r2SCAN gives Nb₂Sn₄S₆Se₅Cl in Cm, monoclinic (closely spaced dopants) (remark: doubtful: the average over energy may be far from the value at the Fermi level itself, and can even change the other way) a density of states within about 0.4 eV of the Fermi energy of 0.161 states/eV per atom.
r2SCAN gives Ti₂As in Pnma, orthorhombic a density of states within about 0.4 eV of the Fermi energy of 0.770 states/eV per atom.
N12 predicts that CaCuGa₂Sn in C2, monoclinic has a density of states within about 0.4 eV of the Fermi energy of 0.236 states/eV per atom.
HISS gives Vac_Si⁰ (site 3 of 3) in Ca₂Ni₃AlSi₄ in P-4m2, tetragonal (supercell size: 30 atoms) a density of states within about 0.4 eV of the Fermi energy of 0.332 states/eV per atom.
r2SCAN gives Sr₂Ir₂InSi in P4mm, tetragonal a density of states within about 0.4 eV of the Fermi energy of 0.439 states/eV per atom.
rVV10 gives a neutral Sn vacancy (site 3 of 4) in VSn4S5Se5 in P3m1 (45-atom cell) a density of states within about 0.4 eV of the Fermi energy of 0.522 states/eV per atom, a spin polarisation of the electronic states near the Fermi level of 29.35 % and a net spin magnetisation per cell of 3.911 μ_B.
LDA predicts that In₂AlTe₄ in I-42m, tetragonal has a density of states within about 0.4 eV of the Fermi energy of 0.271 states/eV per atom.
r²SCAN+D3(BJ)-ATM predicts that B2 VRu in Pm-3m, cubic has a density of states within about 0.4 eV of the Fermi energy of 1.531 states/eV per atom.